DFT results

PBE+D3(BJ) run on SbAsSSeI2 [Pm], 1 + 1 superlattice finished: mean electron mass = 0.28 m_e
GGA-PBEsol run on monoclinic ScTlSeS [No. 10], 1:1 superlattice finished: mean electron mass = 0.82 m_e
PBE+D3(BJ) run on Cs2Pb2Br3Cl3 [R-3m], 1 + 1 superlattice finished: mean electron mass = 0.23 m_e
GGA-PBEsol run on tetragonal ordered Cs0.5Rb0.5Br [No. 123], 1:1 superlattice finished: mean electron mass = 0.30 m_e
GGA-PBEsol run on monoclinic GaAlSbAs [No. 8], 2:2 superlattice (remark: doubtful) finished: mean electron mass = 0.06 m_e
GGA-PBE run on orthorhombic Sc2TaNbO8 [No. 65], 1:1 superlattice finished: mean electron mass = 0.94 m_e
GGA-PBE run on Cu2ScGaO4 [P-3m1], 1 + 1 superlattice finished: mean electron mass = 0.48 m_e
r2SCAN meta-GGA run on tetragonal MgCdGe2As4 [No. 82], 1:1 superlattice finished: mean electron mass = 0.06 m_e
GGA-PBEsol run on trigonal Mg3O2S [No. 164] finished: mean electron mass = 0.28 m_e
TPSS run on monoclinic ordered Cd0.25Mg0.75S [No. 8] finished: mean electron mass = 0.24 m_e
PBE+D3 run on monoclinic InGaAl2P4 [No. 6], 1:1 superlattice (remark: doubtful) finished: mean electron mass = 0.37 m_e
GGA-PBEsol run on orthorhombic Y2TlInO2Se2 [No. 25], 1:1 superlattice (remark: doubtful: the gap is so narrow that the bands may be inverted) finished: mean electron mass = 0.36 m_e
revPBE run on WSeS [P-6m2], 4 + 4 superlattice finished: mean electron mass = 0.58 m_e
GGA-PBE run on orthorhombic CdMgZn2Se2S2 [No. 35], 1:1 superlattice finished: mean electron mass = 0.14 m_e
DFT-LDA run on tetragonal Cs2SnCdI6 [No. 83] finished: mean electron mass = 0.37 m_e
r2SCAN meta-GGA run on BaSrCd4As4 [P-3m1], 1 + 1 superlattice finished: mean electron mass = 0.08 m_e
BLYP run on tetragonal Cd2MgZnO4 [No. 115], 1:1 superlattice finished: mean electron mass = 0.15 m_e
GGA-PBEsol run on InAl3As2P2 [Pmm2], 2 + 2 superlattice finished: mean electron mass = 0.32 m_e
AM05 run on orthorhombic NaAuO [No. 67] finished: mean electron mass = 0.83 m_e
DFT-LDA run on hexagonal ScGaO3 [No. 194] finished: mean electron mass = 0.39 m_e
GGA-PBEsol run on tetragonal Al2LaSbO6 [No. 123], 2:2 superlattice finished: mean electron mass = 0.53 m_e
GGA-PBEsol run on monoclinic SnGeSi2O8 [No. 6], 1:1 superlattice finished: mean electron mass = 0.34 m_e
r2SCAN meta-GGA run on orthorhombic CsLaZr2O6 [No. 38] (remark: doubtful) finished: mean electron mass = 0.69 m_e
r2SCAN meta-GGA run on monoclinic tetrachlorostannane [No. 13] (remark: doubtful) finished: mean electron mass = 0.83 m_e
r²SCAN+D3(BJ) run on rhombohedral In2AlGaO6 [No. 146], 1:1 superlattice finished: mean electron mass = 0.24 m_e
r2SCAN meta-GGA run on tetragonal CsRbSe [No. 129], 1:1 superlattice finished: mean electron mass = 0.34 m_e
GGA-PBE run on rhombohedral ZnCdC2O6 [No. 155], 2:2 superlattice finished: mean electron mass = 0.71 m_e
r²SCAN+rVV10 run on tetragonal LiBiTe2 [No. 141] finished: mean electron mass = 0.06 m_e
PBEsol+D3(BJ) run on 3C-gallium monophosphide finished: mean electron mass = 0.32 m_e; vs lab value: electron mass = 0.254 m_e (n-type, cyclotron mass, B along [100], pulsed-field cyclotron resonance)
GFN1-xTB (tight binding) run on trigonal MoWS3Se [No. 156], 1:1 superlattice (remark: doubtful: it relaxed to a cell whose proportions differ from the given one's by over 8%) finished: mean electron mass = 0.84 m_e
GGA-PBE run on trigonal Cs4PdPtC4 [No. 164], 1:1 superlattice (remark: doubtful) finished: mean electron mass = 0.43 m_e
GGA-PBEsol run on monoclinic Ga2Al2As3Sb [No. 5] finished: mean electron mass = 0.07 m_e